1. Sc₂PtGa (space group Fm3̄m): GGA-PBE lattice constant a 6.673 Å, density 7.930 g/cm³, mean distance to the nearest neighbour 2.889 Å